{"formula": "interstitial hydrogen near the SiO2-on-Si0.75Ge0.25(001) interface, Si0.75Ge0.25 strained to Si", "case": "z = 2.0 Å into a-SiO2 (z = 0 at interface 2), nearest bonded atoms 1 O at q = +1 and 1 H at q = -1", "xc": "DFT (r2SCAN)", "remark": "one site in one model; a metastable level in HSE06; the defect moves or rebonds away from this site; the same calculation in HSE06 missed its lab check", "transition level above valence band of Si0.75Ge0.25 (+1/0) [eV]": 0.29}
{"formula": "hydrogen interstitial (H_i) in the vicinity of the interface between HfO2/SiO2 and Si0.75Ge0.25(001) coherently strained to silicon", "case": "site in Si0.75Ge0.25, distance to interface 4 = 6.6 Å, lower (001) face next to SiO2, q = +1: bound to 2 Si, q = -1: bound to 1 Si", "xc": "hybrid DFT (HSE06)", "remark": "one site in one model; a metastable level; this method missed its lab check", "transition level above valence band of Si0.75Ge0.25 (+1/0) [eV]": 0.69, "transition level below conduction band of Si0.75Ge0.25 (+1/0) [eV]": 0.23, "transition level above valence band of amorphous HfO2 (+1/0) [eV]": 4.17, "transition level below conduction band of amorphous HfO2 (+1/0) [eV]": 1.39, "transition level above valence band of amorphous SiO2 (+1/0) [eV]": 4.73, "transition level below conduction band of amorphous SiO2 (+1/0) [eV]": 2.74}
{"formula": "Si vacancy close to the interface of a Si0.75Ge0.25 epilayer pseudomorphically strained to Si(001)", "case": "interface 1, 4.8 Å into Si0.75Ge0.25, 4×Si coordination", "xc": "HISS", "remark": "one site in one model; one charge is only metastable; the defect moves or rebonds away from this site; the same calculation in HSE06 missed its lab check", "transition level above valence band of Si0.75Ge0.25 (+2/+1) [eV]": -0.09}